DFT results

compound & system & functional & remark & quadrupole coupling C_Q of ¹⁷O [MHz] \\
\hline
amorphous oxide of In and Zn in the atomic ratio 1:3 & O atom (bonded to 2 In and 2 Zn; to 1 In and 2 Zn without the defect; 3.76 Å from the defect) at an O vacancy (charge 0; the missing O was bonded to 4 Zn; nearest metals Zn at 1.2 Å, Zn at 1.5 Å, Zn at 2.6 Å, Zn at 3.0 Å and Zn at 3.0 Å) & HSE06 on r2SCAN geometries & such values missed their lab check; a learned potential made the glass; it may ionize in a larger cell; includes a lasting rearrangement of the glass & -0.93 \\